Simulation summary

[HSE06] BaAu11Zn (P-1), neutral vacancy on the Au sublattice (next to 10 Au), 26-atom cell, from the pure elements (remark: doubtful: it includes the strain energy of another functional's geometry): formation enthalpy = 0.67 eV
[LDA] BaIrRhO6 (P312), neutral interstitial Li atom, 27-atom cell, from the pure elements (remark: doubtful: it includes the strain energy of another functional's geometry): formation enthalpy = -2.77 eV
[r2SCAN] Bi2Sb4SeTe8, neutral Te antisite on the Bi site (next to 2 Se and 4 Te) in a sheet, 30-atom cell, from the pure elements: formation enthalpy = 1.47 eV
[PET-OMat-S (machine-learned potential)] antifluorite dilithium sulfide, neutral vacancy on the S sublattice, 48-atom cell, S-rich: formation enthalpy = 4.89 eV
[SevenNet-l3i5 (machine-learned potential)] Cs3AgF4 (Immm), neutral vacancy on the Ag sublattice, 32-atom cell, from the pure elements: formation enthalpy = 0.13 eV
[BEEF-vdW] La2Cu4Zn3In (P-4m2), neutral vacancy on the Cu sublattice (site 2 of 3), 30-atom cell, from the pure elements (remark: doubtful: it includes the strain energy of another functional's geometry): formation enthalpy = 0.24 eV
[PBEsol] Ca2SnGeSe4 (P2/m), neutral Ge vacancy, 32-atom cell, from the pure elements: formation enthalpy = 1.17 eV
[BEEF-vdW] Mg3ScZn8 (P3m1), neutral vacancy on the Zn sublattice (site 1 of 4), 36-atom cell, from the pure elements (remark: doubtful: it includes the strain energy of another functional's geometry): formation enthalpy = 0.51 eV
[PBEsol] YTaAl (P4/nmm), neutral vacancy on the Al sublattice, 24-atom cell, from the pure elements: formation enthalpy = 2.41 eV
[OFR2] HfTa3N6 (P2_1/m), neutral vacancy on the Ta sublattice (site 3 of 3), 40-atom cell, from the pure elements (remark: doubtful: it includes the strain energy of another functional's geometry): formation enthalpy = 6.67 eV
[PBEsol] SrRh4Ga6 (P-6m2), neutral Ga vacancy (4-fold site), 33-atom cell, from the pure elements: formation enthalpy = 2.05 eV
[HSE06] SnGe3Si2N8 (C2/m), neutral Si antisite on the Ge site (6-fold site), 28-atom cell, from the pure elements (remark: doubtful: it includes the strain energy of another functional's geometry): formation enthalpy = -2.37 eV